Formula  Space group  System  Functional  Closest C-Nb contact [angstrom]  Closest C-N contact [angstrom]
Nb2N  P-31m  interstitial C, another low site, C takes a site of N and pushes that atom out, C next to 6 Nb and 1 N, host N displaced off the lattice sites, 0.14 Å from the nearest ideal N site  r2SCAN meta-GGA  2.15  2.66